DFT results

r2SCAN run on Ti5N7 (P4/mmm) finished: formation energy per atom = -1.55 eV/atom
r2SCAN run on Ca5Si2N6 (C2/m) finished: optical dielectric constant calculated with r2SCAN = 4.77
r2SCAN run on ZrBi2 (Pnma) finished: magnetization M = 0.00 μB per atom
r2SCAN run on CdAl₂As₂Te (Cmc2₁, orthorhombic) finished: atomic volume = 26.4 Å^3/atom
r2SCAN run on CsZr3CoP2S2 (R-3m) finished: atomic volume = 20.1 Å^3/atom
r2SCAN run on Ti₅Nb₄Pt₆B₁₈ (R3̄m, rhombohedral) (remark: the magnetic order is undecided) finished: largest local moment = 0.16 Bohr magnetons, μ_0M_s = 0.01 T, absolute value of the spin polarization at E_F = 9 %, min(E_non-FM) − E_FM = 2 meV per magnetic atom
r2SCAN run on Mo₆AlSi (Pm3̄, cubic) finished: ρ = 8.82 g/cm³, formation energy ΔE_cp relative to the most competing phases = -6 meV per atom, cohesion energy = 5.56 eV/atom, electronic DOS g(E_F) = 0.48 per eV per atom
r2SCAN run on U₂AlC (P6₃/mmc, hexagonal) finished: largest local moment = 1.11 Bohr magnetons, μ_0M_s = 0.00 T, absolute value of the spin polarization at E_F = 0.00 %, min(E_non-FM) − E_FM = -13 meV per magnetic atom
r2SCAN run on Pb₂HfO₄ (P4₂/mbc, tetragonal) finished: atomic volume = 18.0 Å^3/atom
RPBE run on Ag₁₅AuHg₃In₅(0001) surface (P3̄m1, trigonal) (remark: relaxed again to a volume 9% larger than its try's) finished: DFT (RPBE) adsorption energy for S* = 0.51 eV
PBEsol run on Ba₆Sr₄La₂Cu₃O₆N₆ (Immm, orthorhombic) finished: atomic volume = 19.0 Å^3/atom
r2SCAN+rVV10 run on Heusler Fe₂TiSn(111) surface finished: surface energy γ = 2.25 J m-2
r2SCAN run on Bi₃₁RuO₄₈ (R3, rhombohedral) (remark: the magnetic order is undecided) finished: magnetization M = 0.01 μB per atom
r2SCAN run on TlSbO₂ (C2/c, monoclinic) finished: ρ = 6.99 g/cm³, formation energy ΔE_cp relative to the most competing phases = 9 meV per atom, cohesion energy = 3.77 eV/atom
r2SCAN+rVV10 run on AlSbSi₂As₈Te₆(0001) surface (R3, rhombohedral) (remark: perhaps lowered by a distortion) finished: surface energy γ = 1.54 J m-2
r2SCAN run on WTc₂Si (Fm3̄m, cubic) finished: ρ = 12.11 g/cm³, formation energy ΔE_cp relative to the most competing phases = 1 meV per atom, cohesion energy = 6.61 eV/atom, electronic DOS g(E_F) = 0.28 per eV per atom